{"formula": "C16H24N6O6S2", "sg": "P-1", "xc": "DFT-HSE06", "calculated band gap [eV]": 5.04}
{"formula": "B2MnO6Zr", "sg": "R-3", "xc": "GW (G₀W₀@r2SCAN)", "calculated band gap [eV]": 5.37}
{"formula": "Co3Ge5Tb2", "sg": "Ibam", "xc": "DFT-r2SCAN", "remark": "4f levels left out", "calculated band gap [eV]": 0.00}
{"formula": "ordered Hg0.5Cd0.5Te", "sg": "P3m1", "xc": "GW (G₀W₀@HSE06)", "calculated band gap [eV]": 0.81}
{"formula": "Br5Cs2SU", "sg": "I4mm", "xc": "DFT-HSE06", "calculated band gap [eV]": 2.80}
{"formula": "beta-As2Mg3", "xc": "DFT-HSE06", "calculated band gap [eV]": 1.54, "experimental value": "As2Mg3 (cubic, Ia-3): band gap = 2.6 eV"}
{"formula": "CrHS2", "sg": "Pnma", "xc": "DFT-HSE06", "calculated band gap [eV]": 1.83}
{"formula": "KNdO8S2", "sg": "P21/c", "xc": "DFT-HSE06", "remark": "4f levels left out", "calculated band gap [eV]": 7.50}
{"formula": "BaCu2Si", "sg": "Cmcm", "xc": "DFT-HSE06", "calculated band gap [eV]": 0.00}
{"formula": "Au3Ba4Mg", "sg": "Pmm2", "xc": "DFT-r2SCAN", "calculated band gap [eV]": 0.00}
{"formula": "AcCeN4V", "sg": "Cmcm", "xc": "DFT-HSE06", "calculated band gap [eV]": 0.00}
{"formula": "Al2InPd9", "sg": "P4/mmm", "xc": "DFT-r2SCAN", "calculated band gap [eV]": 0.00}
{"formula": "Cs2KP", "sg": "P63/mmc", "xc": "DFT-HSE06", "calculated band gap [eV]": 0.80}
{"formula": "Ag(NO3)2", "sg": "C2/c", "xc": "DFT-HSE06", "calculated band gap [eV]": 1.54}
{"formula": "CuLaRaS3", "sg": "Cmcm", "xc": "DFT-HSE06", "calculated band gap [eV]": 2.34}
{"formula": "Cl3FrTl2", "sg": "I4/mmm", "xc": "DFT-HSE06", "calculated band gap [eV]": 3.98}